First-principles data

* intermetallic SrPtCuZn in R3m: AM05 DOS within ~0.2 eV of EF 0.389 states/eV per atom, mean carrier speed at the Fermi energy 6.167 10⁵ m/s
* ordered Ba₀.₅Sr₀.₅Au₂ in P6/mmm: DFT-HSE06 DOS within ~0.2 eV of EF 0.286 states/eV per atom
* epsilon-OTi, +3% biaxial strain in the (0001) plane: DFT-r2SCAN DOS within ~0.2 eV of EF 0.124 states/eV per atom, elastic strain energy 25.56 meV atom⁻¹, average in-plane stress (σxx + σyy)/2 (tensile > 0) 12.80 GPa
* intermetallic Nb₂IrPt₅ in I4/mmm, -1% uniaxial strain along [100]: DFT-HSE06 DOS within ~0.2 eV of EF 0.704 states/eV per atom, elastic strain energy 1.617 meV atom⁻¹, stress along the uniaxial loading direction (positive for tension) -3.429 GPa
* intermetallic MoCu₃ in P6₃/mmc: r2SCAN+rVV10 DOS within ~0.2 eV of EF 0.722 states/eV per atom
* PtNi4 in I4/m, -4.5% uniaxial strain along [110]: DFT-HSE06 DOS within ~0.2 eV of EF 0.262 states/eV per atom, spin polarisation near the Fermi level -17.80 %, max. atomic spin moment ms 1.100 μ_B, elastic strain energy 3.941 meV atom⁻¹, stress along the uniaxial loading direction (positive for tension) -2.988 GPa
* MgIn3 in I4/mmm, on the lattice of TiIn3: AM05 DOS within ~0.2 eV of EF 0.368 states/eV per atom, mean carrier speed at the Fermi energy 13.70 10⁵ m/s
* potassium silver bismuth arsenide K₂Ag₄BiAs in Pmm2: AM05+SOC DOS within ~0.2 eV of EF 0.072 states/eV per atom
* ordered Hf₀.₅Zr₀.₅B₂ in P6/mmm, on the lattice of HfTaB4: DFT-PBEsol DOS within ~0.2 eV of EF 0.094 states/eV per atom
* intermetallic VNb in Cmmm: DFT (LDA) DOS within ~0.2 eV of EF 1.476 states/eV per atom, mean carrier speed at the Fermi energy 4.302 10⁵ m/s
* intermetallic LuTi₂Ga₄ in I4/mmm: DFT-PBEsol DOS within ~0.2 eV of EF 0.776 states/eV per atom
* Sr2Pt2Al in Immm, on the lattice of Sr2Pt2Sn: SCAN DOS within ~0.2 eV of EF 0.423 states/eV per atom
* face-centered cubic Ag: optB86b-vdW DOS within ~0.2 eV of EF 0.266 states/eV per atom, mean carrier speed at the Fermi energy 14.16 10⁵ m/s, polarization-averaged intraband plasma energy 9.146 eV, product of resistivity and electron mean free path, averaged over directions 8.456 10⁻¹⁶ Ω m² [lab value: plasma energy 9.1 eV (300 K, infrared Drude fit)]
* ZrAlC in P4/nmm: DFT-HSE06 DOS within ~0.2 eV of EF 0.279 states/eV per atom
* MoCr7 in I4/mmm: HSE03 DOS within ~0.2 eV of EF 0.398 states/eV per atom
* intermetallic Nb₂Cu in P2₁/m: DFT-r2SCAN DOS within ~0.2 eV of EF 0.785 states/eV per atom